First-principles data

r²SCAN with HSE06 band edges gives a vacant Pd site in Pd3CaBa2O6 (Fmmm, #69) (Wyckoff position 16n (0.16, 0, 0.15)) (remark: further charges may be stable) a unpaired electrons (charge -1) of 1 and a unpaired electrons (charge -2) of 0.00.